DFT results

Calculations on the etch step (*Si)(*SiH)SiCl2 + HCl(g) → (*Si)SiCl3 + *SiH2 (HCl breaking the Si-Si chain bond; once the site has reacted with 1 HCl) on Si(110) surface with each topmost Si atom bonded to one H atom (periodic slab with a lateral area of 1.25 nm²) with transition-state theory on RPBE//r2SCAN+rVV10 (remark: r2SCAN+rVV10 missed its lab check on barriers) yield a log10 of the rate of crossing the barrier in s⁻¹ (from the gas at 1 Torr, per free site, 25 °C) of -28.5, a log10 of the rate of crossing the barrier in s⁻¹ (from the gas at 1 Torr, per free site, 250 °C) of -15.1 and a log10 of the rate of crossing the barrier in s⁻¹ (from the gas at 1 Torr, per free site, 600 °C) of -7.9. With transition-state theory on rev-vdW-DF2//r2SCAN+rVV10, we obtain for the reaction Si-H* + MoO2Cl2 → Si-MoO2Cl* + HCl (ligand exchange on a hydrogen-ended surface) on Si0.5Ge0.5(100)(2×1)-H with all dimer atoms singly H-terminated (1.22 nm² slab cell) (remark: not checked against measurements; one random arrangement of the alloy) a log10 of the rate of crossing the barrier in s⁻¹ (from the gas at 1 Torr, per free site, 100 °C) of -10.0, a log10 of the rate of crossing the barrier in s⁻¹ (from the gas at 1 Torr, per free site, 200 °C) of -7.6, a log10 of the rate of crossing the barrier in s⁻¹ (from the gas at 1 Torr, per free site, 300 °C) of -6.0, a log10 of the rate of crossing the barrier in s⁻¹ (from the gas at 1 Torr, per free site, 400 °C) of -4.9, a log10 of the rate constant of crossing the barrier in s⁻¹ (from the adsorbed state, 100 °C) of -2.5 and a log10 of the rate constant of crossing the barrier in s⁻¹ (from the adsorbed state, 200 °C) of 0.7. Calculations on the reaction O-Sn(NMe2)3* + NH3 → O-Sn(NH2)(NMe2)2* + HNMe2 (co-reactant's ligand exchange; following O-H* + Sn(NMe2)4 → O-Sn(NMe2)3* + HNMe2; the grafted Sn is bonded to one O of the surface) on α-cristobalite SiO2(101) with single silanols (one OH per surface Si) at 4.9 per nm² (1.63 nm² slab cell) with transition-state theory on RPBE//r2SCAN+rVV10 (remark: r2SCAN+rVV10 missed its lab check on barriers; the products lie above the transition state) yield a log10 of the rate of crossing the barrier in s⁻¹ (from the gas at 1 Torr, per free site, 100 °C) of -5.2, a log10 of the rate of crossing the barrier in s⁻¹ (from the gas at 1 Torr, per free site, 200 °C) of -3.9, a log10 of the rate of crossing the barrier in s⁻¹ (from the gas at 1 Torr, per free site, 300 °C) of -3.0, a log10 of the rate of crossing the barrier in s⁻¹ (from the gas at 1 Torr, per free site, 400 °C) of -2.4, a log10 of the rate constant of crossing the barrier in s⁻¹ (from the adsorbed state, 100 °C) of 1.7 and a log10 of the rate constant of crossing the barrier in s⁻¹ (from the adsorbed state, 200 °C) of 3.8. With transition-state theory on HSE06-D3(BJ)//r2SCAN+rVV10, we obtain for the reaction SiH4(g) → SiH3* + H* (dissociative adsorption; SiH3 goes to the C atom and H to the Si atom) at two bonded surface atoms (bare Si and bare C) on otherwise H-covered 4H-SiC(11-20) (1.07 nm² slab cell) (remark: r2SCAN+rVV10 missed its lab check on barriers) a log10 of the rate of crossing the barrier in s⁻¹ (from the gas at 1 Torr, per free site, 1100 °C) of 3.7, a log10 of the rate of crossing the barrier in s⁻¹ (from the gas at 1 Torr, per free site, 1350 °C) of 3.6, a log10 of the rate of crossing the barrier in s⁻¹ (from the gas at 1 Torr, per free site, 1600 °C) of 3.5, a log10 of the rate constant of crossing the barrier in s⁻¹ (from the adsorbed state, 1100 °C) of 11.2 and a log10 of the rate constant of crossing the barrier in s⁻¹ (from the adsorbed state, 1350 °C) of 11.2. Calculations on the etch step (*N)2(*NH)Si(OH) + HF(g) → (*N)2(*NH)SiF + H2O(g) (HF replacing OH) on (0001) surface of β-Si3N4 terminated by NH2 (6.0 nm⁻²) and NH (6.0 nm⁻²) (periodic slab with a lateral area of 1.50 nm²) with transition-state theory on rev-vdW-DF2//r2SCAN+rVV10 (remark: r2SCAN+rVV10 missed its lab check on barriers) yield a log10 of the rate of crossing the barrier in s⁻¹ (from the gas at 1 Torr, per free site, 250 °C) of -7.3, a log10 of the rate of crossing the barrier in s⁻¹ (from the gas at 1 Torr, per free site, 600 °C) of -3.4, a log10 of the rate constant of crossing the barrier in s⁻¹ (from the adsorbed state, 25 °C) of -15.9, a log10 of the rate constant of crossing the barrier in s⁻¹ (from the adsorbed state, 250 °C) of -3.9 and a log10 of the rate constant of crossing the barrier in s⁻¹ (from the adsorbed state, 600 °C) of 2.5. With transition-state theory on RPBE//r2SCAN+rVV10, we obtain for the etch step (*Ge)2(*GeH)GeH + H2O(g) → (*Ge)(*GeH)GeH(OH) + *GeH (H2O breaking the Ge-Ge back bond) on dimer-reconstructed Ge(100)-(2×1) surface with each dimer atom capped by one H (lateral cell area of 1.28 nm²) (remark: r2SCAN+rVV10 missed its lab check on barriers) a log10 of the rate of crossing the barrier in s⁻¹ (from the gas at 1 Torr, per free site, 25 °C) of -26.4, a log10 of the rate of crossing the barrier in s⁻¹ (from the gas at 1 Torr, per free site, 250 °C) of -14.0 and a log10 of the rate of crossing the barrier in s⁻¹ (from the gas at 1 Torr, per free site, 600 °C) of -7.3.